First-principles data

Within PBE, Bi2ScFeO6 (R3) (2 + 2 superlattice) is found to have a magnetic moment of 0.50 μ_B/atom.
Within PBE+D3(BJ), a two-dimensional structure of tantalum disulphide (TaS2) is found to have a heat of formation of -1.08 eV per atom.
ordered Ta0.25Nb0.75N (No. 25) was studied in PBE, where its volume per atom equals 10.7 Å3/atom.
CuGeO2 (No. 156) was studied in MACE-MPA-0 (machine-learned potential), where its C11 equals 112.8 GPa, its C12 equals 124.5 GPa, its C13 equals 79.56 GPa, its C33 equals 107.7 GPa, its C44 equals -5.08 GPa and its ω_max(Γ) of the simulation cell equals 450.5 cm-1.
Within LDA, a sheet of SbNbC2 (two layers, turned 180°, Sb over Sb) is found to have an interlayer binding energy of the bilayer of 0.174 J/m^2.
Within rev-vdW-DF2, a two-dimensional structure of GeBi2SeTe3 (remark: doubtful) is found to have an E_vac − E_CBM of 4.63 eV.
Within PBEsol, ordered Zn0.5Cd0.5O (No. 123) is found to have a calculated bandgap energy of 0.00 eV.
Within PET-OMAD-S (machine-learned potential), PbSiGe2 (No. 156) is found to have a C44 of 22.05 GPa and an ω_max(Γ) of the simulation cell of 344.7 cm-1.